Within r2SCAN meta-GGA, a nearest-neighbor Ge_Si–C_i pair in Si (charge +1, Cs symmetry, local vibrational mode: the 2nd highest of 2) is found to have a fractional contribution of the defect's carbon atom to the kinetic energy of the mode of 0.79, a kinetic energy distribution (KED) fraction for one silicon atom 1.84 Å from the defect's carbon of 0.09, a kinetic energy distribution (KED) fraction for one silicon atom 1.77 Å from the defect's carbon of 0.07, a kinetic energy distribution (KED) fraction for one silicon atom 1.85 Å from the defect's carbon of 0.06 and an angle between ⟨111⟩ and the displacement of the defect C atom of 6 degrees.

Within r2SCAN meta-GGA, N on O's site next to a vacancy of Al in alpha-Al2O3 [R-3c] (charge +4, C1 symmetry, local vibrational mode: the 2nd highest of 3, mainly a stretch of O-N) is found to have a fractional contribution of the defect's nitrogen atom to the kinetic energy of the mode of 0.65, a fraction of the mode's kinetic energy on one O atom 1.28 Å from the defect N atom of 0.23, a fraction of the mode's kinetic energy on one O atom 1.20 Å from the defect N atom of 0.06, a fraction of the mode's kinetic energy on one O atom 1.33 Å from the defect N atom of 0.02 and a vibration angle of the defect's N atom with respect to the c-axis of 39 degrees.